First-principles data

[LC-ωPBE-D3(BJ)/SMD//B3LYP-D4] the aqueous cleavage of the Si-N bond of SiF3-N(SiH3)2 (a cluster model of silicon nitride) by HF2⁻ with NH4⁺, 3 further explicit waters, etchant at 1 mol/L, its parts already together, associative path (remark: this method missed its lab check; rough, as its top isn't a saddle; ωB97M-V's Si-N barriers are far below those from measured etch rates): Δ‡G at 25 °C (greatest increase from the reactants or any preceding local minimum) = 33.0 kJ/mol, log10 of the Eyring rate constant per bond (s⁻¹) at 25 °C and 1 M preassociated etchant = 7.0
[r2SCAN-D4//ωB97X-D3(BJ)] electron-attachment-induced cleavage of vapor-phase RhOBr into neutral RhO and the atomic bromine anion (remark: not checked against measurements): thermochemical threshold at 0 K = -0.30 eV
[r2SCAN+rVV10] a shorted capacitor of polar (Pca21) ZrO2 (111) between Si-ended CoSi2(111) electrodes, 6 cation planes thick, fluorite-type CoSi2 strained to fit the film, abrupt single-domain model, polarization counted from cubic fluorite, planes counted from the interface that the polarization points away from (remark: not checked against measurements): mean cation Bader charge q_Bader in cation plane 1 = 2.60 e, mean cation Bader charge q_Bader in cation plane 2 = 2.68 e, mean cation Bader charge q_Bader in cation plane 3 = 2.68 e, mean cation Bader charge q_Bader in cation plane 4 = 2.68 e, mean cation Bader charge q_Bader in cation plane 5 = 2.68 e, mean cation Bader charge q_Bader in cation plane 6 = 2.54 e
[r²SCAN] amorphous InGaZnO4 quenched at 270 K/ps, Zn atom (bonded to 4 O; 3.46 Å from the defect) at an O vacancy (charge 0; the missing O was bonded to 1 In and 2 Zn; nearest metals Zn at 1.4 Å, In at 1.7 Å, Zn at 1.8 Å, In at 3.2 Å and Zn at 3.5 Å) (remark: not checked against measurements; a learned potential made the glass; the structure isn't a minimum in HSE06; with the core hole its sign may differ): Zn 1s binding energy shift in the initial-state approximation, relative to the Zn mean in the pristine film = -0.10 eV, initial-state chemical shift of the Zn 1s XPS binding energy from the same atom's defect-free value = -0.01 eV
[r2SCAN-D4//ωB97X-D3(BJ)] gaseous BCl2(dmae), name: dichloro(2-dimethylaminoethoxy)borane (remark: not checked against measurements): first vertical ionization energy = 9.15 eV, adiabatic IP = 8.85 eV
[r2SCAN ΔSCF] amorphous In-Ga-Zn-O (In:Ga:Zn = 1:3:6), Zn atom (neighbours O at 1.92, 1.97 and 1.99 Å; H at 1.79 Å; nearest metal Zn at 2.88 Å; 1.79 Å from the defect) at an O vacancy holding one H (charge +1; as H on metal; the missing O was bonded to 1 In and 2 Zn; nearest metals Zn at 1.9 Å, In at 2.1 Å, Zn at 2.4 Å, Zn at 3.0 Å and Zn at 3.0 Å) (remark: not checked against measurements; a learned potential made the glass; without the cell's charged background, about 0.2 eV higher per unit of positive charge): Zn 2p BE shift vs. mean Zn BE of the defect-free film = 0.50 eV
[r2SCAN+rVV10] Cl-terminated Si(001)-(2×1) with rebonded SB steps, reaction Si2H6(g) + Cl* → SiH3* + SiH3Cl(g) (exchange with a surface group; the two bonds swap partners) at a surface Si atom that is rebonded to a step, lateral cell area of 4.73 nm² (remark: not checked against measurements): Ea from the adsorbed state = 2.30 eV, apparent activation energy (TS relative to the separated reactants) = 1.99 eV
[HISS] germanium, vanadium interstitial, overall spin moment 3 μB when the defect charge is +2, 4 μB when it is +1 (remark: this method missed its lab check): transition level ε(+/2+) measured from the VBM = 0.47 eV, transition level ε(+/2+) measured down from the CBM = 0.60 eV
[r2SCAN+rVV10//rev-vdW-DF2] the reaction Ir(acac)3* → Ir(acac)2* + acac* on Ir(111) precovered with 1.2 acac per nm², 1.61 nm² cell, acac: acetylacetonate (remark: the same calculation in rev-vdW-DF2 missed its lab check on clean surfaces' barriers; the barrier may be far too high, as the path may not begin at the reactant's lowest pose; any barrier to entering the layer is left out; DFT didn't follow the whole path): transition-state level on the energy profile, with the gas-phase reactant as zero = -1.17 eV
[r2SCAN+rVV10] clean monoclinic HfO2(-111) surface, gain peak (mostly the antisymmetric deformation of CH3 bonded to N; the lower in wavenumber of 2 such) in the infrared difference spectrum (after less before, reacting groups only, field normal to the surface, 20 cm-1 line width) of the step SiMe3(NMe2) → SiMe3* + NMe2*, A_cell = 1.3 nm² (remark: not checked against measurements; the product may have lower forms): increase in IIR per cell, reported as one line of the same peak amplitude = 1.5 km/mol
[PBEsol ΔSCF on r2SCAN+rVV10 geometries] Ru(0001), with a quarter layer of O in hcp hollows (2×2), Ga atom (in CH3Ga; bonded to C, and to 3 Ru of the surface) of reacted GaMe3 (split into CH3Ga (on Ru) and 2 × CH3 (on Ru)), coverage 0.99 per nm² (remark: not checked against measurements; other products may be lower): core-level Ga 2p3/2 binding-energy shift (relative to Ga bonded to 3 C in gaseous GaMe3, after adding the adsorbate-free surface's work function) = -1.57 eV
[rev-vdW-DF2] HI adsorbed on Mo(110) precovered with 6.2 Br per nm², 1.12 nm² cell (remark: this method missed its lab check on clean surfaces; an adsorbed state may be short-lived): shift in adsorption energy vs. the clean surface (positive if weaker) = 0.28 eV
[ωB97M-V/SMD//B3LYP-D4] first transition state in the aqueous cleavage of the Si-Ge bond of Si(OSiH3)(GeH3)2-GeH3 (a cluster model of SiGe under its native oxide) by HF2⁻, 3 further explicit waters, etchant at 1 mol/L, associative path; at this point: Si-F forms and 2 H transfers: bond order (Wiberg) of the Si–Ge linkage to the departing fragment = 0.96, IAO charge on the central Si atom = 0.60 e, IAO charge on the leaving Ge = 0.23 e, Si-F WBO (bond being formed) = 0.09
[ωB97M-V/C-PCM//B3LYP-D4] aqueous germanium–germanium bond oxidation in the Ge(OH)3–GeH3 cluster model of Ge with HO2⁻ as the oxidant, 3 more waters included explicitly, 1 mol dm⁻³ etchant, oxidation proceeds stepwise (remark: this method missed its lab check; probably too high, as this functional overestimates saddles with a long O-O bond): relative Gibbs energy of TS2 at 25 °C (forming Ge–O, breaking Ge–Ge and O–O, 2 H transfers, separated reactants = 0) = 58.4 kJ/mol
[r²SCAN] monoclinic zirconium dioxide, nickel dopant on a zirconium site (Ni_Zr), lowest formation energy configuration for each q (remark: the supercell may bias an open shell's anisotropy; not checked against measurements): lowest principal value of the defect elastic dipole, q = -1, Fermi energy at the valence-band maximum (expansion positive) = -9.6 eV, P2 (principal elastic dipole components ordered P1 ≤ P2 ≤ P3, positive = expansive), q = -1, EF = E_VBM = -1.6 eV, largest principal value of the elastic dipole tensor in charge state -1 with the Fermi level at the VBM (positive for lattice expansion) = 0.1 eV
[r2SCAN+rVV10] tetragonal (P42/nmc) phase of HfO2 doped with Sr on 3.12% of cation sites, with 1.56% of the O sites vacant for charge compensation, in-plane lattice fixed to the polar phase's (001) plane at -2% biaxial strain, most stable orientation of this phase, one Hf31SrO63 special quasirandom structure (remark: the tetragonal cell is distorted, and is tetragonal only on average): cell volume normalised by the number of cation sites = 32.54 Å3, mean in-plane stress (tensile positive) = -9.5 GPa
[HSE] In4AsP3 (space group #215), oxygen dopant on a phosphorus site (O_P), ordered alloy (remark: this method missed its lab check): most positive stable charge state = 1 e
[r²SCAN] amorphous In2O3, O atom (bonded to 4 In at 2.10 to 2.29 Å), no defects, quench #2 (remark: such values missed their lab check; a learned potential made the glass; the sign means little, as η is near 1): ¹⁷O C_Q = 2.07 MHz, electric-field-gradient (EFG) asymmetry η = 0.90
[HSE] gallium(III) nitride, magnesium dopant on a gallium site (Mg_Ga), charge 0, spin 1/2, about C1 symmetry, nucleus: Ga with 4 N at 1.91 to 1.96 Å, 3.8 Å from the atom with the most spin, mean of 2 alike (remark: may not be the lowest state of this charge; the cell is far too small for this state; the isotropic part lacks core polarization): smallest-magnitude principal value of the ⁶⁹Ga hyperfine tensor = -22.4 MHz, intermediate-magnitude principal value of the ⁶⁹Ga hyperfine tensor = -25.4 MHz, gallium-69 hyperfine parameter along the principal axis of strongest coupling = -26.2 MHz
[rev-vdW-DF2 with spin-orbit coupling] a 6-layer stack of MoS2 in AbA BcB AbA BcB AbA BcB stacking, sites lettered from the bottom, anions in capitals (remark: not checked against measurements): proportion of the conduction-band-edge state localised in layer 5 from the bottom = 20 %, proportion of the conduction-band-edge state localised in layer 6 from the bottom = 6 %
[r2SCAN + a Boltzmann size-effect model] Mo2CoB2 (space group Immm), (111) top surface, current along [1-10], single crystal with fully diffuse surfaces (remark: not checked against measurements; its bulk resistivity comes from a calculation that missed its lab check): line resistivity at 295 K (5 nm CD, aspect ratio 1) = 32.6 μΩ-cm, line resistivity at 295 K (10 nm CD, aspect ratio 1) = 24.8 μΩ-cm, line resistivity at 295 K (20 nm CD, aspect ratio 1) = 20.9 μΩ-cm
[r2SCAN+rVV10] Pca2₁ Hf0.25Zr0.75O2 with 6.25% Ge on the cation sites, zero stress, one Zr23Hf7Ge2O64 special quasirandom structure (SQS): ⟨Z*⟩ of Ge = 4.45 e, ⟨Z*⟩ of Zr = 5.34 e, ⟨Z*⟩ of Hf = 5.26 e, ⟨Z*⟩ of O = -2.63 e
[GGA-PBEsol] α-aluminum oxide (space group #167), gallium interstitial (Ga_i), ground-state configuration along the migration path (remark: a rival form or path lies close; not checked against measurements): lowest principal value of the defect elastic dipole, q = +3, Fermi energy at the valence-band maximum (expansion positive) = 9.3 eV, P2 (principal elastic dipole components ordered P1 ≤ P2 ≤ P3, positive = expansive), q = +3, EF = E_VBM = 10.9 eV, largest principal value of the elastic dipole tensor in charge state +3 with the Fermi level at the VBM (positive for lattice expansion) = 48.6 eV
[r²SCAN] amorphous In-Ga-Zn-O (In:Ga:Zn = 4:2:3), Ga atom (bonded to 5 O; 3.96 Å from the defect) at an O vacancy (charge +2; the missing O was bonded to 4 In; nearest metals In at 2.3 Å, In at 2.3 Å, In at 2.6 Å, In at 2.6 Å and In at 3.3 Å) (remark: such values missed their lab check; a learned potential made the glass): C_Q(⁷¹Ga) = 13.5 MHz, electric-field-gradient (EFG) asymmetry η = 0.73
[HSE06 on r2SCAN+rVV10 geometries] Hf0.5Zr0.5O2 in the antipolar Pbca structure with a cation-site Sn doping level of 6.25%, zero stress, one Hf15Zr15Sn2O64 special quasirandom structure (SQS) (remark: not checked against measurements): calculated band gap Eg (counting any defect levels) = 5.46 eV
[HSE06 ΔSCF on r2SCAN geometries] tetragonal rutile stannic oxide, carbon dopant on an oxygen site (C_O), charge +4, atom: O with 1 C at 1.43 Å and 2 Sn at 2.10 to 2.29 Å, 1.4 Å from the defect (remark: such values missed their lab check; metastable, as the same atoms form a lower defect; a lower, rearranged state exists): EB(O 1s) − EB(O 1s, perfect crystal) = 3.27 eV
[optB88-vdW//rev-vdW-DF2] HCl adsorbed on Si-terminated Mo5Si3(110) (remark: the same calculation in rev-vdW-DF2 missed its lab check): Ead (negative = bound) = -0.28 eV
[harmonic transition-state theory on rev-vdW-DF2] the reaction SiOC(CH3)(CHC(CH3)(O))* → acac* + Si* on Si-terminated CoSi2(111), acac: acetylacetonate (remark: this method missed its lab check on barriers): base-10 logarithm of the forward reaction rate constant in s⁻¹ at 200 °C = 4.8, base-10 logarithm of the forward reaction rate constant in s⁻¹ at 300 °C = 6.4, base-10 logarithm of the forward reaction rate constant in s⁻¹ at 400 °C = 7.5, log10 of the reverse reaction rate per site in s⁻¹ at unit coverages and 300 °C = 7.3
[r2SCAN-D4/SMD//B3LYP-D4 with no outer waters] the aqueous conversion of [Cu(C2H4N4)(H2O)5]²⁺ (octahedral, doublet, ligand bound by 1 ring N, protonated at ring N) to [Cu(C2H4N4)(H2O)4]²⁺ (square pyramidal, doublet, ligand bound by 1 ring N, protonated at ring N), balanced by liquid water; ligand, in any protonation state: 3-amino-1,2,4-triazole (remark: not checked against measurements): change in standard Gibbs free energy at 25 °C = 6.0 kJ/mol
[rev-vdW-DF2] amorphous SiO2 with 4.1 OH per nm², band of the antisymmetric Si-O stretch of O bonded to two Si (the lower in wavenumber of 2 such; one mode per cell) at the reacting site after the step O-H* + O-SiCl3* → (O)2SiCl2* + HCl (earlier: SiCl4 binds at O-H and loses Cl as HCl), 1.5 nm² cell (remark: not checked against measurements; one small patch, and a learned potential made the glass; the product may have lower forms): infrared intensity per cell for polarization perpendicular to the surface = 140 km/mol
[r2SCAN+rVV10] β-Si3N4(0001) surface terminated with 6.0 NH2 and 6.0 NH per nm², band of the rock of CH3 bonded to N (mixed with the antisymmetric N-C stretch of CH3 bonded to N; the 2nd highest in wavenumber of 3 such; 10 modes per cell) at the reacting site after the step N-H* + Hf(NMe2)4 → N-Hf(NMe2)3* + HNMe2, A_cell = 1.5 nm² (remark: not checked against measurements; the product may have lower forms): infrared intensity per cell for polarization perpendicular to the surface = 5.5 km/mol
[transition-state theory on optB88-vdW//r2SCAN+rVV10 (no better than guessing on published processes)] pair of bare Cu(111) and, as its reference, amorphous HfO2 with 6.7 OH/nm², initial uptake of tetrakis(tert-butoxo)hafnium after the inhibitor 3-hexyne (100 Pa; a layer with a one-molecule gap in each cell wherever it stays), P_prec = 10 Pa (remark: r2SCAN+rVV10 missed its lab check on sticking probabilities; first steps on ideal surfaces, not a film's selectivity; one patch of a glass that a learned potential made; this approach missed its lab check on selectivity; uptake on Cu(111) is rough): log10 of the uptake selectivity for Cu(111) over HfO2 (ratio of rates) at 150 °C = -0.5